- Mg2CdNd (Fm-3m, No. 225): HSE12 excess enthalpy over a mechanical mixture of Fm-3m Mg3Nd and Fm-3m Cd3Nd -8.190 meV per atom, Poisson's ratio νH in the Hill approximation 0.386, polycrystalline longitudinal sound velocity 5.160 km/s, vt (polycrystal) 2.221 km/s, elastic Debye temperature θD 253.2 K